[DFT-PBEsol] polar o-phase of Hf0.5Zr0.5O2 (Pca2₁), (111) thin film, in-plane biaxial strain -1%, one Hf16Zr16O64 quasirandom supercell, homogeneous ferroelectric switching along the polar/spacer layer-exchange path (remark: not checked against measurements): energy barrier to polarisation reversal, ΔE_b = 56.7 meV per formula unit, spontaneous polarization P_s (half the switched charge along c) = 56.4 μC/cm²
[DFT-r2SCAN] Y-doped wurtzite Al0.75Sc0.25N with Y on 16.7% of cation sites, (0001) layer under equibiaxial strain of -3%, one Al28Sc12Y8N48 special quasi-random cell, domain-wall-free polarity inversion through the h-BN-like layered structure (remark: not checked against measurements): energy barrier to polarisation reversal, ΔE_b = 433.4 meV per formula unit, energy offset of the reversed-polarization state from the starting state, without dopant migration = -3.1 meV per formula unit
[HSE06 on r²SCAN+rVV10 geometries] Ca-doped polar orthorhombic (Pca2_1) Hf0.5Zr0.5O2 with Ca on 3.12% of cation sites, compensating vacancies on 1.56% and uncompensated vacancies on 1.56% of the O sites, 0 GPa, one Zr16Hf15CaO62 quasirandom supercell, spatially uniform +P to −P switching, tetragonal pathway (remark: not checked against measurements): energy barrier to polarisation reversal, ΔE_b = 47.4 meV per formula unit
[HSE06 on r²SCAN+rVV10 geometries] Si-alloyed polar Pca2₁ HfO2 with Si on 6.25% of cation sites, (001) film biaxially strained by -3%, one Hf30Si2O64 SQS, P reversal in 32 f.u., lowest path found, path unconstrained (remark: not checked against measurements): energy barrier to polarisation reversal, ΔE_b = 21.3 meV per formula unit
[r²SCAN+rVV10] Nd-doped wurtzite AlN with Nd on 16.7% of cation sites, fully relaxed, one Al40Nd8N48 SQS, lowest unconstrained polarization switching pathway found for 48 f.u. (remark: not checked against measurements; the saddle is unconfirmed): energy barrier to polarisation reversal, ΔE_b = 64.0 meV per formula unit
[DFT-r2SCAN] polar orthorhombic (space group No. 29) Hf0.5Zr0.5O2 co-substituted with Y (6.25% of cation sites) and Gd (6.25% of cation sites) plus compensating O-site vacancies (3.12% of O sites), fully relaxed, one Hf14Zr14Y2Gd2O62 SQS, lowest unconstrained polarization switching pathway found for 32 f.u. (remark: not checked against measurements): energy barrier to polarisation reversal, ΔE_b = 66.5 meV per formula unit
[DFT-PBEsol] polar Pca2₁ phase of Hf0.5Zr0.5O2 with 6.25 cat.% Gd and compensating vacancies on 1.56% of O sites, (001) thin film, in-plane biaxial strain -3%, one Hf15Zr15Gd2O63 quasirandom supercell, homogeneous ferroelectric switching along the polar/spacer layer-exchange path (remark: not checked against measurements): energy barrier to polarisation reversal, ΔE_b = 49.9 meV per formula unit, energy offset of the reversed-polarization state from the starting state, without dopant migration = 27.8 meV per formula unit, spontaneous polarization P_s (half the switched charge along c) = 57.4 μC/cm²
[HSE06 on r²SCAN+rVV10 geometries] polar Pca2₁ phase of Hf0.5Zr0.5O2 with 3.12 cat.% Ca and compensating vacancies on 1.56% of O sites, (111) film biaxially strained by -1%, one Zr16Hf15CaO63 SQS, P reversal in 32 f.u., lowest path found, path unconstrained (remark: not checked against measurements): energy barrier to polarisation reversal, ΔE_b = 41.0 meV per formula unit